DFT results

DFT (r2SCAN) gives an isolated Hf solute atom in In (indium) in I4/mmm (remark: it replaces In) a heat of solution from its element of 0.08 eV, a heat of solution at saturation of 0.96 eV and a change of volume of -17.1 Å³ per solute atom.

r2SCAN with HSE06 band edges predicts that S on F's site in LiSbF6 in R-3 (remark: further charges may be stable) has a transition level above valence band (+3/+2) of 2.01 eV, a transition level below conduction band (+3/+2) of 5.75 eV, a transition level above valence band (+2/+1) of 2.82 eV, a transition level below conduction band (+2/+1) of 4.94 eV, a transition level above valence band (+1/0) of 3.44 eV and a transition level below conduction band (+1/0) of 4.33 eV.

DD-RSH-CAM predicts that interstitial Si (Si_i) in Si5O(PO4)6 (silicon oxide phosphate) in R-3 (remark: further charges may be stable) has a transition level above valence band (-1/-2) of 9.05 eV, a transition level below conduction band (-1/-2) of 1.87 eV, a transition level above valence band (-2/-3) of 10.42 eV and a transition level below conduction band (-2/-3) of 0.49 eV.

r2SCAN with HSE06 band edges predicts that a Li substitutional on Zn (Li_Zn) in ZnMg2O3 in Cmc21 (remark: further charges may be stable) has a unpaired electrons (charge 0) of 1 and a unpaired electrons (charge -1) of 0.00.

hybrid DFT (HSE06) predicts that the Ca-Cl pair (Ca_Zr–Cl_O) in m-zirconia has a metastable transition level above valence band (0/-1) of 0.92 eV and a metastable transition level below conduction band (0/-1) of 4.29 eV.

DFT (r2SCAN) predicts that RuNiHf2Sb2(110) surface in I-42d (RuNiHf2Sb2 termination above RuNiHf2Sb2) has an empty surface states below conduction bottom of 0.30 eV and a tensile surface stress averaged over directions of 1.6 N/m.

DFT (r2SCAN) predicts that a neutral Sr vacancy in SrNb4O11 in P6322 (Sr-rich) has a change of net moment of 0.0 μB.

DFT (r2SCAN) gives SrSi6(100) surface in Cmcm (SrSi6 termination above SrSi6) a tensile surface stress averaged over directions of -1.5 N/m.